Computed values

| Formula | Space group | Theory | Lowest photon energy with direct absorption coefficient α_dir ≥ 1 μm⁻¹ [eV] | Theoretical absorption edge offset above Eg [eV] | Lowest photon energy with direct absorption coefficient α_dir ≥ 10 μm⁻¹ [eV] | Direct contribution to the absorption coefficient at 589 nm [per μm] | Ideal solar cell efficiency η (thickness L = 0.5 μm, direct absorption) [%] |
|---|---|---|---|---|---|---|---|
| KNaBa₂(BO₃)₂ | C2/m, monoclinic | r²SCAN shifted to the HSE06 gap | 5.98 | 0.86 | 7.20 | 0.00 | 0.0 |
| V₄OF₁₁ | P1, triclinic | r²SCAN+U shifted to the HSE06 gap | 2.86 | 0.09 | 3.17 | 0.00 | 6.2 |